First-principles data

Within MS0, the (11-20) surface of Be2Hf in P6/mmm (3.8 Å film) (remark: doubtful: it includes the strain energy of another functional's geometry) is found to have a surface energy per unit area of 2.5 J/m². CaCu2Ga4Y in Amm2 was studied in SevenNet-0 (machine-learned potential), where its average volume per atom equals 18 Å³ per atom. Within DFT-r2SCAN, La4SSbTe2 in P2/m is found to have a computed energy gap of 0.0 eV. Chlorine-site sulfur (site 2 of 2) in AuCl2IRb4 in P2/m (sublattice concentration 1/8) was studied in DFT-r2SCAN, where its substitution energy equals 3.3 eV. Within DFT-PBEsol, Pt substituting for Pd (site 1 of 3) in Pd4NiCuSn2 in Pmmm (25% Pt) is found to have a mean density of states in a window of roughly ±0.4 eV centred on EF of 0.387 states/eV per atom. Within rev-vdW-DF2, an ultrathin sheet of Cl2HLa in R3m (N = 3 layers) is found to have a computed lowest direct bandgap of 4.163 eV. Within r²SCAN+D3(BJ)-ATM, a (100)-oriented surface of Ag2Al2La in P4/nmm (6.6 Å thick film) is found to have an E_vac − EF of 3.6 eV. A neutral Ge interstitial in BaPd6Ge4 in P-6m2 (33-atom cell) was studied in r²SCAN+SOC, where its mean density of states in a window of roughly ±0.4 eV centred on EF equals 0.393 states/eV per atom. Within DFT-r2SCAN, Mo2W3Al in Cm is found to have a transverse wave speed cT in a polycrystalline solid of 3.029 km/s and a Debye temperature (elastic) of 402.5 K. Within DFT-PBEsol, silicon-site iron in Hf5Si3 in P63/mcm (dopant: Fe, 16.7%) is found to have a mean density of states in a window of roughly ±0.4 eV centred on EF of 0.709 states/eV per atom, an electron spin polarization in an energy window around EF of 0.87 %, a cell spin magnetic moment of 0.598 μB and a largest local spin magnetic moment μ_spin of 0.646 μB. Within DD-r²SCANH, a neutral iodine monovacancy (site 1 of 3) in I5In4Tl in Immm (30-atom host supercell) is found to have a computed max. energy gap near EF of 1.389 eV, a computed gap between the highest occupied and lowest unoccupied levels of 0.665 eV, a cell spin magnetic moment of 1 μB and a largest local spin magnetic moment μ_spin of 0.074 μB. The (010) surface of Ag2SnSe3 in Fdd2 (6.4 Å film) was studied in DFT-PBEsol, where its surface energy per unit area equals 0.3 J/m².